Computed values

[HSE] LuBiO₂I₂ (P4mm, no. 99): calculated E_g (direct) = 3.22 eV